orthorhombic Cs2Rh3S4 (#69) by r²SCAN+rVV10 → net magnetization 0.00 μ_B/atom
triclinic CaCl8Fe2Na (#2) by r²SCAN+U+rVV10 → net magnetization 0.00 μ_B/atom